{"compound": "polar orthorhombic (Pca21) HfO2 with Sn on 6.25% of the cation sites", "system": "(001) film at -2% biaxial strain, one quasi-random Hf30Sn2O64 cell, uniform polarization reversal with the polar and spacer layers swapping roles", "method": "r²SCAN+rVV10", "mean anion displacement between the two polarization states, relative to the cations [Å]": 0.594, "path-averaged dynamical charge of the anion [e]": -2.01}
{"compound": "barium-doped ZrO₂ in the polar Pca2_1 phase, Ba on 6.25% of cation sites with compensating V_O on 3.12% of O sites", "system": "(001)-oriented film at 0% epitaxial strain, biaxial, one Zr₃₀Ba₂O₆₂ special quasirandom structure, uniform switching through the Pbcm phase, oxygen ions passing through the cation planes", "method": "r²SCAN+rVV10", "mean anion displacement between the two polarization states, relative to the cations [Å]": 0.654, "path-averaged dynamical charge of the anion [e]": -2.03}
{"compound": "Mg/Mo co-substituted Pca2₁ ZrO₂ (Mg on 3.12% of cation sites, Mo on 3.12% of cation sites)", "system": "zero stress, single Zr₃₀MgMoO₆₄ SQS, homogeneous polarization switching via Pbcm, O ions crossing the cation planes", "method": "r²SCAN+rVV10", "mean anion displacement between the two polarization states, relative to the cations [Å]": 0.711, "path-averaged dynamical charge of the anion [e]": -2.02}
{"compound": "polar orthorhombic (Pca21) Hf0.5Zr0.5O2 with La on 3.12% of the cation sites and H on 1.56% of the anion sites", "system": "stress-free, one quasi-random Zr16Hf15LaO63H cell, uniform polarization reversal with the polar and spacer layers swapping roles", "method": "r²SCAN+rVV10", "mean anion displacement between the two polarization states, relative to the cations [Å]": 0.564, "path-averaged dynamical charge of the anion [e]": -1.94}
{"compound": "zinc-doped Hf₀.₅Zr₀.₅O₂ in the polar Pca2_1 phase, Zn on 3.12% of cation sites with compensating V_O on 1.56% of O sites", "system": "(001) film, +2% biaxial strain, Zr₁₆Hf₁₅ZnO₆₃ SQS cell, homogeneous polarization switching via the tetragonal phase", "method": "r²SCAN+rVV10", "remark": "the tetragonal structure is no minimum here, so the path may pass by others", "mean anion displacement between the two polarization states, relative to the cations [Å]": 0.491, "path-averaged dynamical charge of the anion [e]": -1.87}
{"compound": "(Mg, Ti)-codoped w-AlN with Mg on 16.7% and Ti on 16.7% of cation sites", "system": "ε = -1% (biaxial), (0001) film, Al₃₂Mg₈Ti₈N₄₈ SQS supercell, collective wurtzite-to-wurtzite inversion via the layered-hexagonal geometry", "method": "r²SCAN+rVV10", "mean anion displacement between the two polarization states, relative to the cations [Å]": 1.184, "path-averaged dynamical charge of the anion [e]": -2.98}
{"compound": "polar o-phase of ZrO₂ (Pca2₁)", "system": "(101) film, ε_biax = -3%, homogeneous ferroelectric switching, oxygen-crossing path, Pbcm intermediate structure", "method": "r²SCAN+rVV10", "mean anion displacement between the two polarization states, relative to the cations [Å]": 0.645, "path-averaged dynamical charge of the anion [e]": -2.01}
{"compound": "(Sr, Zr)-codoped w-AlN with Sr on 12.5% and Zr on 12.5% of cation sites", "system": "stress-free, single Al₃₆Sr₆Zr₆N₄₈ special quasirandom structure, collective polarization reversal through the hexagonal-BN-like intermediate", "method": "r²SCAN+rVV10", "mean anion displacement between the two polarization states, relative to the cations [Å]": 1.173, "path-averaged dynamical charge of the anion [e]": -3.01}
{"compound": "Y/W co-substituted Pca2₁ Hf₀.₅Zr₀.₅O₂ (Y on 6.25% of cation sites, W on 3.12% of cation sites)", "system": "zero external stress, one special quasi-random Zr₁₅Hf₁₄Y₂WO₆₄ cell, domain-wall-free switching with interchange of the spacer and polar layers", "method": "r²SCAN+rVV10", "mean anion displacement between the two polarization states, relative to the cations [Å]": 0.569, "path-averaged dynamical charge of the anion [e]": -1.96}
{"compound": "La/Mo co-substituted Pca2₁ Hf₀.₅Zr₀.₅O₂ (La on 12.5% of cation sites, Mo on 6.25% of cation sites)", "system": "zero stress, single Hf₁₃Zr₁₃La₄Mo₂O₆₄ SQS, homogeneous polarization switching via Pbcm, O ions crossing the cation planes", "method": "r²SCAN+rVV10", "mean anion displacement between the two polarization states, relative to the cations [Å]": 0.811, "path-averaged dynamical charge of the anion [e]": -2.03}
{"compound": "wurtzite GaN with Be on 16.7% of the cation sites and Si on 16.7% of the cation sites", "system": "stress-free, one quasi-random Ga32Be8Si8N48 cell, uniform polarization reversal through the layered hexagonal structure", "method": "r²SCAN+rVV10", "mean anion displacement between the two polarization states, relative to the cations [Å]": 1.236, "path-averaged dynamical charge of the anion [e]": -2.97}